When HgZn$_{4}$S$_{3}$Te$_{2}$ (Cm, monoclinic) is calculated with DFT-PBEsol, the effective mass of electrons is 0.09 m₀.
When TiW$_{2}$Mn (F-43m, cubic) is calculated with hybrid DFT (HSE06), the calculated bandgap is 0.00 eV.
When EuRhAl$_{4}$Si$_{2}$ (P4/mmm, tetragonal) is calculated with DFT-PBEsol, the calculated bandgap is 0.00 eV.
We ran DFT (r2SCAN) on a Bi-on-Mn substitution (site 1 of 2) in Cs$_{2}$Mn$_{3}$Se$_{4}$ (Ibam, orthorhombic) (sublattice concentration 1/12) (remark: not the ground state) and found that its net spin magnetic moment per cell is 54 μB and its largest local magnetic moment (spin contribution) is 4.530 μB.